- Mg5Zn3SSe7 (R3m): PBEsol hole mass (harmonic mean over directions) 0.406 m_e
- Ge2TeSe, sheet, +1% uniaxial strain along a shortest lattice vector: PBE hole mass (harmonic mean over directions) 0.247 m_e, energy relative to the unstrained cell 0.429 meV/atom, uniaxial stress, positive in tension 0.340 N/m
- LaO6RbSn2 (P4/mmm, tetragonal), under biaxial strain of +0.75% in the (100) plane: PBEsol (remark: doubtful) hole mass (harmonic mean over directions) 2.801 m_e
- Mo2S3Te5W2 (Pm, monoclinic), under biaxial strain of -1.2% in the (001) plane: rev-vdW-DF2 (remark: doubtful: the gap is so narrow that the bands may be inverted) hole mass (harmonic mean over directions) 0.618 m_e
- AsMgO6V (Cm, monoclinic), +1.5% [001] uniaxial strain: LDA (remark: doubtful) hole mass (harmonic mean over directions) 4.047 m_e
- WSe3 (P4/ncc), -3% biaxial strain in the (001) plane: GFN1-xTB (tight binding) hole mass (harmonic mean over directions) 1.160 m_e, energy relative to the unstrained cell 14.84 meV/atom, mean in-plane stress, positive in tension -3.059 GPa
- Li2BiNbO6 (Amm2), -3% uniaxial strain along [010]: PBE (remark: doubtful: the gap is so narrow that the bands may be inverted) hole mass (harmonic mean over directions) 3.759 m_e
- ZnGaAlO4 (Imma), +0.5% biaxial strain in the (001) plane: PBEsol (remark: doubtful) hole mass (harmonic mean over directions) 1.540 m_e
- LiBF4 (Cmcm): LAK (remark: doubtful) hole mass (harmonic mean over directions) 6.473 m_e
- Cl4PdPt (Pc, monoclinic): PBEsol (remark: doubtful) hole mass (harmonic mean over directions) 3.532 m_e
- kyawthuite (BiO4Sb) (C2/c, monoclinic): PBEsol hole mass (harmonic mean over directions) 4.300 m_e
- Ba3Hf2O9Zr (P4/mmm, tetragonal): vdW-DF2 (remark: doubtful) hole mass (harmonic mean over directions) 1.248 m_e